Calculated properties

[HSE] scandium indium nitride (Sc₂InN₃), slab model of the (001) surface, t_film ≈ 10 Å, surface ∥ parent {110}_cubic, outermost Sc → Al: computed band-gap energy = 0.98 eV
[HSE] orthorhombic antimony(III) selenide (Sb₂Se₃) in Pnma, free-standing 2D crystal, layer count 2: CBM depth below vacuum = 4.10 eV [measured: Sb2Se3 (Pnma): electron affinity = 4.15 eV]
[GGA-PBE] rhombohedral indium aluminum oxide (InAlO₃) in R3c, neutral F interstitial (Fᵢ), 40-atom supercell, referenced to the pure elements: energy of formation = 2.19 eV
[PET-MAD-S 1.6 (machine-learned potential)] tetragonal ordered Ga₀.₅Al₀.₅N(110) surface in P4/mmm, 18.6 Å thin film: γ_surf = 1.25 J/m²
[GGA-PBEsol] trigonal Si₂CGe(112̄0) surface in P3m1, 7.0 Å thin film: CBM depth below vacuum = 4.43 eV
[GGA-PBE] Nb2CN in Imm2, (100) surface, 6.0 Å film: γ_surf = 2.64 J/m²
[r²SCAN] trigonal K₂As₂SnS₆ in P3̄: CBM effective mass = 0.57 m_0
[LDA] monoclinic Sn₃GeSi₈ in C2 (remark: doubtful: it relaxed to a cell whose proportions differ from the given one's by over 8%): hole eff. mass (directional harmonic avg.) = 0.175 m_0, energy of mixing ΔE_mix (reference states: GeSi₂ and SnSi₂, both in space group I4̄m2) = 7.251 meV/atom
[GGA-PBE] rhombohedral Ge₅Si₂C₃(112̄0) surface in R3m, 6.9 Å thin film: ionization potential (IP) = 4.54 eV
[GGA-PBE] titanium mononitride (TiN), slab model of the (110) surface, thickness of about 8 Å, with substitution of the outermost Ti by Zr: mean density of states in a window of roughly ±0.2 eV centred on E_F = 0.558 states/eV per atom
[SevenNet-0 (machine-learned potential)] eta-Hf3N2 in R-3m, neutral C interstitial, 35-atom cell, N-rich: energy of formation = -1.71 eV
[GGA-PBE] reidite (zirconium orthosilicate) in I4₁/a, (001) surface plane, 5.2 Å thin film: CBM depth below vacuum = 3.40 eV